Computed values

compound  space group  system  method  remark  result
SnCuO2  P4mm  sheet, 4 layers  vdW-DF-cx  doubtful  cleaving energy 0.58 J/m2
SnSi5  P3m1  neutral Si vacancy (VSi) (site 5 of 5), 24-atom host supercell  WC  doubtful  net μ_spin per cell 0.452 Bohr magnetons; maximum atom-resolved spin moment 0.089 Bohr magnetons
hafnium(IV) selenide  -  substitutional Br on the Se site (BrSe) in a sheet, 4.17% Br doping  GGA-PBEsol  -  thickness d from the bottommost to the topmost atom 3.238 Å; average bond length at the dopant site (3 nearest neighbors) 2.808 Å; relative change in area per atom -0.628 %
TaHf5CN5  P3m1  -  r2SCAN meta-GGA  doubtful  DOS near EF (about ±0.4 eV) 0.301 states/eV per atom
MoIr3  Pm-3m  -  GGA-PBE  -  DOS near EF (about ±0.2 eV) 0.790 states/eV per atom; Fermi velocity averaged over the Fermi surface 4.662 10⁵ m/s
fcc indium metal  -  Ag substitutional (AgIn), 1 out of 27  SevenNet-0 (machine-learned potential)  -  substitutional energy 0.19 eV
gamma′-TaCo3  -  -  GGA-PBE  -  DOS near EF (about ±0.2 eV) 0.962 states/eV per atom; Fermi velocity averaged over the Fermi surface 2.605 10⁵ m/s
L12 TiZn3  -  -  WC  -  DOS near EF (about ±0.2 eV) 0.769 states/eV per atom; Fermi velocity averaged over the Fermi surface 3.649 10⁵ m/s